Q: What does transition-state theory on HSE06-D3(BJ)//r2SCAN+rVV10 give for the reaction [C2H3O2]* + WF6 → F* + [C2H3O2]WF5 at a full inhibitor layer of acetic acid (bound by AcOH + OH* → C2H3O2* + H2O; 3.4 per nm²), less one molecule per cell, on non-crystalline SiO<sub>2</sub> with 4.1 surface OH groups per square nanometer (10 Pa gas pressure, 1.45 nm² cell) (remark: not checked against measurements; an unconfirmed saddle; one patch of a glass that a learned potential made; the slab has a lower form; with estimated vibrations)?
A: The lg(r<sub>net</sub> / s⁻¹) per site, competing pathways excluded, T = 250 °C is -7.7, the lg(r<sub>net</sub> / s⁻¹) per site, competing pathways excluded, T = 400 °C is -6.5 and the lg(r<sub>net</sub> / s⁻¹) per site, competing pathways excluded, T = 550 °C is -5.6.

Q: What does transition-state theory on rev-vdW-DF2//r2SCAN+rVV10 give for the reaction Ru(tmm)(CO)3 → RuC7H6O3* (in which its C bonds to the surface's O; Ru(tmm)(CO)3 = tricarbonyl(trimethylenemethane)ruthenium) on hydroxylated monoclinic ZrO<sub>2</sub>(-111) with 4.5 bridging OH nm⁻² (10 Pa gas pressure, 1.33 nm² cell) (remark: this method missed its lab check on sticking probabilities; the product can fall back, so it assumes a further step that takes 1 s; with estimated vibrations)?
A: The lg(r<sub>net</sub> / s⁻¹) per site, competing pathways excluded, T = 150 °C is -10.5, the lg(r<sub>net</sub> / s⁻¹) per site, competing pathways excluded, T = 250 °C is -11.2, the lg(r<sub>net</sub> / s⁻¹) per site, competing pathways excluded, T = 350 °C is -11.6 and the lg(r<sub>net</sub> / s⁻¹) per site, competing pathways excluded, T = 450 °C is -12.0.

Q: What does transition-state theory on HSE06-D3(BJ)//r2SCAN+rVV10 give for the reaction [C2H3O2]* + Mo(cht)(CO)3 → [C2H3O2]Mo(cht)(CO)2* + CO (Mo(cht)(CO)3 = tricarbonyl(cycloheptatriene)molybdenum) at a full inhibitor layer of acetic acid (bound by AcOH + OH* → C2H3O2* + H2O; 5.4 per nm²), less one molecule per cell, on non-crystalline Al<sub>2</sub>O<sub>3</sub> with 7.2 surface OH groups per square nanometer (10 Pa gas pressure, 1.11 nm² cell) (remark: not checked against measurements; from a constrained structure, not a true saddle; one patch of a glass that a learned potential made; the reference layer relaxed to a lower form; the slab has a lower form; with estimated vibrations)?
A: The lg(r<sub>net</sub> / s⁻¹) per site, competing pathways excluded, T = 150 °C is -13.8, the lg(r<sub>net</sub> / s⁻¹) per site, competing pathways excluded, T = 250 °C is -11.6 and the lg(r<sub>net</sub> / s⁻¹) per site, competing pathways excluded, T = 350 °C is -10.1.

Task: estimate the transition-state theory on optB88-vdW//r2SCAN+rVV10 result for the reaction EtSH → SEt* + H* (by S-H scission; EtSH = ethanethiol) on clean Mo(110) surface (10 Pa gas pressure, 1.12 nm² cell) (remark: r2SCAN+rVV10 missed its lab check on sticking probabilities; with estimated vibrations).
Answer: lg(r<sub>net</sub> / s⁻¹) per site, competing pathways excluded, T = 150 °C 4.5, lg(r<sub>net</sub> / s⁻¹) per site, competing pathways excluded, T = 250 °C 4.5, lg(r<sub>net</sub> / s⁻¹) per site, competing pathways excluded, T = 350 °C 4.4 and lg(r<sub>net</sub> / s⁻¹) per site, competing pathways excluded, T = 450 °C 4.4

Task: estimate the transition-state theory on rev-vdW-DF2//r2SCAN+rVV10 result for the reaction Hf(MeCp)2Me(OMe) → C14H19HfO* + H* (by C-H scission; Hf(MeCp)2Me(OMe) = methoxo(methyl)bis(methylcyclopentadienyl)hafnium) at a full inhibitor layer of 3-hexyne (bound by hexyne → C6H9* + ½ H2; 3.2 per nm²), less one molecule per cell, on clean Ru(0001) surface (10 Pa gas pressure, 1.57 nm² cell) (remark: not checked against measurements; assumes that the H is carried off; with estimated vibrations).
Answer: lg(r<sub>net</sub> / s⁻¹) per site, competing pathways excluded, T = 150 °C -8.3, lg(r<sub>net</sub> / s⁻¹) per site, competing pathways excluded, T = 250 °C -7.6 and lg(r<sub>net</sub> / s⁻¹) per site, competing pathways excluded, T = 350 °C -7.1

Task: estimate the transition-state theory on r2SCAN+rVV10 result for the reaction Ru(tmm)(CO)3 → Ru(tmm)(CO)2* + CO (Ru(tmm)(CO)3 = tricarbonyl(trimethylenemethane)ruthenium) at a full inhibitor layer of benzenethiol (bound by PhSH + NH2* → C6H5S* + NH3; 3.4 per nm²) on amorphous Si3N4 with 4.3 NH2 and 4.3 NH per nm² (1.16 nm² cell, gas at 10 Pa) (remark: not checked against measurements; a higher saddle may lie on the way; from a constrained structure, not a true saddle; its edge-sharing tetrahedra may be unusually reactive; one patch of a glass that a learned potential made; the slab has a lower form; with estimated vibrations).
Answer: lg(r<sub>net</sub> / s⁻¹) per site, competing pathways excluded, T = 150 °C -31.8, lg(r<sub>net</sub> / s⁻¹) per site, competing pathways excluded, T = 250 °C -25.8 and lg(r<sub>net</sub> / s⁻¹) per site, competing pathways excluded, T = 350 °C -21.6

Task: estimate the transition-state theory on rev-vdW-DF2//r2SCAN+rVV10 result for the reaction [C4H9S]* + HfCl4 → Cl* + [C4H9S]HfCl3 at a full inhibitor layer of butanethiol (bound by BuSH + OH* → C4H9S* + H2O; 5.7 per nm²) on wurtzite CoO(0001) with 5.7 bridging OH per nm² (a model of native cobalt oxide) (10 Pa gas pressure, 1.40 nm² cell) (remark: not checked against measurements; from a constrained structure, not a true saddle; the final products' energy is unknown; this method nearly closes the oxide's gap; with estimated vibrations).
Answer: lg(r<sub>net</sub> / s⁻¹) per site, competing pathways excluded, T = 150 °C -38.9, lg(r<sub>net</sub> / s⁻¹) per site, competing pathways excluded, T = 250 °C -31.7 and lg(r<sub>net</sub> / s⁻¹) per site, competing pathways excluded, T = 350 °C -26.7

Task: estimate the transition-state theory on r2SCAN+rVV10 result for the reaction SiH3(NiPr2) → SiH2(NiPr2)* + H* (SiH3(NiPr2) = (diisopropylamino)silane) at a full inhibitor layer of butanethiol (bound by BuSH → C4H9S* + ½ H2; 6.1 per nm²), less one molecule per cell, on clean Cu(111) surface (10 Pa gas pressure, 1.48 nm² cell) (remark: not checked against measurements; assumes that the H is carried off; with estimated vibrations).
Answer: lg(r<sub>net</sub> / s⁻¹) per site, competing pathways excluded, T = 150 °C -15.4, lg(r<sub>net</sub> / s⁻¹) per site, competing pathways excluded, T = 250 °C -12.7 and lg(r<sub>net</sub> / s⁻¹) per site, competing pathways excluded, T = 350 °C -10.8

Q: What does transition-state theory on optB88-vdW//r2SCAN+rVV10 give for the reaction [C4H12NSi]* + Hf(NMe2)4 → NMe2* + [C4H12NSi]Hf(NMe2)3* (Hf(NMe2)4 = tetrakis(dimethylamido)hafnium) at a full inhibitor layer of bis(dimethylamino)dimethylsilane (bound by SiMe2(NMe2)2 → SiC4H12N* + C2H6N*; 1.3 per nm²) on clean W(110) surface (10 Pa gas pressure, 1.48 nm² cell) (remark: not checked against measurements; from a constrained structure, not a true saddle; the final products' energy is unknown; with estimated vibrations)?
A: The lg(r<sub>net</sub> / s⁻¹) per site, competing pathways excluded, T = 150 °C is -33.3, the lg(r<sub>net</sub> / s⁻¹) per site, competing pathways excluded, T = 250 °C is -28.3 and the lg(r<sub>net</sub> / s⁻¹) per site, competing pathways excluded, T = 350 °C is -24.8.

Task: estimate the transition-state theory on rev-vdW-DF2//r2SCAN+rVV10 result for the reaction C3H9OSi* + H* → C3H10OSi at a full inhibitor layer of (dimethylamino)trimethylsilane (bound by SiMe3(NMe2) + H* → SiC3H9* + C2H7N; 2.7 per nm²) on amorphous WO<sub>3</sub> with an OH density of 4.1 nm⁻², as a model of native W oxide (in-plane cell area 1.46 nm²) (remark: r2SCAN+rVV10 missed its lab check on layers' densities and losses; no saddle was found; one patch of a glass that a learned potential made; the loss may only thin the layer).
Answer: lg(r<sub>net</sub> / s⁻¹) per site, competing pathways excluded, T = 150 °C -8.5, lg(r<sub>net</sub> / s⁻¹) per site, competing pathways excluded, T = 250 °C -3.2, lg(r<sub>net</sub> / s⁻¹) per site, competing pathways excluded, T = 350 °C 0.4 and lg(r<sub>net</sub> / s⁻¹) per site, competing pathways excluded, T = 450 °C 3.0

Q: What does transition-state theory on optB88-vdW//r2SCAN+rVV10 give for the reaction O-H* + Ru(tmm)(CO)3 → O-Ru(CO)3(tmm·H)* (Ru(tmm)(CO)3 = tricarbonyl(trimethylenemethane)ruthenium) at a full inhibitor layer of aniline (bound by aniline + OH* → C6H6N* + H2O; 3.9 per nm²), less one molecule per cell, on amorphous Ta2O5 with 4.7 OH per nm² (1.27 nm² cell, gas at 10 Pa) (remark: not checked against measurements; one patch of a glass that a learned potential made; the product can fall back, so it assumes a further step that takes 1 s; the slab has a lower form; with estimated vibrations)?
A: The lg(r<sub>net</sub> / s⁻¹) per site, competing pathways excluded, T = 150 °C is -6.7, the lg(r<sub>net</sub> / s⁻¹) per site, competing pathways excluded, T = 250 °C is -8.0 and the lg(r<sub>net</sub> / s⁻¹) per site, competing pathways excluded, T = 350 °C is -9.0.

Task: estimate the transition-state theory on r2SCAN+rVV10 result for the reaction Ru(chd)(CO)3 → RuC9H8O3* (in which its C bonds to the surface's N; Ru(chd)(CO)3 = tricarbonyl(1,3-cyclohexadiene)ruthenium) on clean TiN(100) surface (10 Pa gas pressure, 1.16 nm² cell) (remark: this method missed its lab check on sticking probabilities; a structure isn't fully relaxed; the product can fall back, so it assumes a further step that takes 1 s; with estimated vibrations).
Answer: lg(r<sub>net</sub> / s⁻¹) per site, competing pathways excluded, T = 150 °C -0.5, lg(r<sub>net</sub> / s⁻¹) per site, competing pathways excluded, T = 250 °C -1.4, lg(r<sub>net</sub> / s⁻¹) per site, competing pathways excluded, T = 350 °C -3.6 and lg(r<sub>net</sub> / s⁻¹) per site, competing pathways excluded, T = 450 °C -5.2